Simulation summary

NbNiGe [I4/mmm] was studied in r2SCAN+rVV10, where its electronic density of states near the Fermi level (within about 0.2 eV) equals 0.680 states/eV per atom.
Ru₄VZr₃ [Im3̄m] was studied in AM05 (remark: doubtful: it includes the strain energy of another functional's geometry), where its ΔH_mix relative to VRu (Pm3̄m) and ZrRu (Pm3̄m) equals 86.01 meV/atom.
Within SevenNet-l3i5 (machine-learned potential), Ge₆NbTa₂ [C222] (remark: without LO-TO splitting) is found to have a highest optical phonon frequency at Γ of 274 cm⁻¹.
HgHfCl6 [R-3] was studied in DFT-PBEsol, where its Debye temperature (elastic) equals 163.6 K.